B4 Ta3 Zr1 (#25), (001) surface plane; r²SCAN (remark: on the Ta side of (001), with the saddle 1.01 eV below the gas); barrier to splitting gaseous H2O in r2SCAN: 0.00 eV
C5 Nb1 Zr5 (#12); r²SCAN; bulk modulus: 213 GPa